| compound | case | theory | remark | result |
|---|---|---|---|---|
| free-standing ZrO₂ slab (parent phase: non-polar orthorhombic Pbcn, orientation: (001), cation layers: 5) | bare slab, Miller indices for a 5.0 × 5.6 × 5.2 Å cell | r2SCAN+rVV10 | not checked against measurements; the Pbcn crystal isn't quite a minimum | mean M–(μ_2-O) bond distance on the face with the higher vacuum energy level 1.98 Å; average partial charge (Bader) of O with cation coordination number 2 at the higher-vacuum-level termination -1.22 e; mean M–(μ_4-O) bond distance on the face with the higher vacuum energy level 2.29 Å; average partial charge (Bader) of O with cation coordination number 4 at the higher-vacuum-level termination -1.38 e |
| substrate-free HfO₂ film 7 cation layers thick, cut parallel to the (210) plane of the antipolar Pbca crystal | bare slab, Miller indices for a 10.0 × 5.2 × 5.0 Å cell | r2SCAN+rVV10 | not checked against measurements | average bond length of 2-fold coordinated O at the surface with the lower vacuum level 1.99 Å; mean Bader partial charge of O with cation coordination number 2 at the lower-vacuum-level termination -1.25 e; average bond length of 3-fold coordinated O at the surface with the lower vacuum level 2.10 Å; mean Bader partial charge of O with cation coordination number 3 at the lower-vacuum-level termination -1.31 e |